First-principles data

formula	space group	functional	remark	result
MgZn3Cd2S2Se4	No. 8	PET-OMAD-S (machine-learned potential)	-	atomic volume 23.6 A^3/atom
HfZrFe2Cu	No. 9	LDA	doubtful: it includes the strain energy of another functional's geometry	ΔHf -0.17 eV/atom